* the gas-phase ligand exchange W(CH3)3Br2 + Al(CH3)3 → W(CH3)4Br + Al(CH3)2Br: ωB97X-D3(BJ) W-C distance (new bond, first product) 2.13 angstrom, Mayer bond index for the W-C bond formed in the first product 1.06, Hirshfeld charge of W in the first product 0.52 e, r_Al–Br (new bond in product 2) 2.27 angstrom, Mayer's bond order for the new aluminum-bromine bond in the second-listed product 1.12, Hirshfeld charge on Al in the second product 0.55 e